{"compound": "chlorine adatom on a clean molybdenum (110) surface", "system": "at an adsorbate coverage of 0.89 per square nanometre", "method": "r2SCAN+rVV10", "net Bader charge on the adsorbate [e]": -0.65, "work function change on adsorption [eV]": -0.07, "magnitude of the adsorbate's Hirshfeld spin moment [μB]": 0.00}
{"compound": "MoCl₅ on p(2×2)-O/Ru(0001), 0.25 ML O in hcp hollows", "system": "associative (non-dissociative) adsorption at 0.99 nm⁻²", "method": "r2SCAN+rVV10", "remark": "at best metastable, as a reacted form is lower in r2SCAN+rVV10", "net Bader charge on the adsorbate [e]": -0.63, "work function change on adsorption [eV]": 1.09, "magnitude of the adsorbate's Hirshfeld spin moment [μB]": 1.81}